## quartz (silicon(IV) oxide) in P3₂21, N-for-O substitution adjacent to a Ga-for-Si substitution, charge +1, spin 1/2, about C1 symmetry, nucleus: O with 2 Si at 1.58 to 1.61 Å, 3.55 Å from the atom with the most spin
r2SCAN on HSE06 geometries results
remark: in a test radical the isotropic part was over 25% off the all-electron value
isotropic part of the ¹⁷O hyperfine tensor: -2.03 MHz
A_dip(¹⁷O) (A∥ = A_iso + 2A_dip): -2.20 MHz

## sapphire (aluminum(III) oxide), O monovacancy, charge -1, spin 1/2, about C1 symmetry, nucleus: O with 3 Al at 1.78 to 1.87 Å, 4.47 Å from the atom with the most spin
r2SCAN on HSE06 geometries results
remark: this charge is never the stable one; in a test radical the isotropic part was over 25% off the all-electron value
isotropic part of the ¹⁷O hyperfine tensor: -98.8 MHz
A_dip(¹⁷O) (A∥ = A_iso + 2A_dip): -7.59 MHz

## monoclinic hafnium(IV) oxide in P2₁/c, O monovacancy adjacent to a C-for-O substitution, charge -1, spin 1/2, on the O site with 4 Hf at a mean 2.20 Å and the O site with 3 Hf at a mean 2.08 Å, about C1 symmetry, nucleus: O with 3 Hf at 2.05 to 2.14 Å, 3.61 Å from the atom with the most spin
DD-PBE0 on HSE06 geometries results
isotropic part of the ¹⁷O hyperfine tensor: -10.9 MHz
A_dip(¹⁷O) (A∥ = A_iso + 2A_dip): -2.71 MHz
e²qQ/h for ¹⁷O: 0.84 MHz
spin-up minus spin-down electron count in the atom's Voronoi cell: 0.041 electrons

## InGaZnO₄ (indium gallium zinc oxide) in P2/m, Zn on the Ga site, Ga and Zn ordered in rows, charge 0, spin 1/2, about Cs symmetry, nucleus: O with 1 Ga at 1.94 Å and 3 In at 2.21 to 2.25 Å, 2.73 Å from the atom with the most spin
PBEsol on HSE06 geometries results
isotropic part of the ¹⁷O hyperfine tensor: 1.29 MHz
A_dip(¹⁷O) (A∥ = A_iso + 2A_dip): -2.83 MHz
e²qQ/h for ¹⁷O: -1.40 MHz
spin-up minus spin-down electron count in the atom's Voronoi cell: 0.016 electrons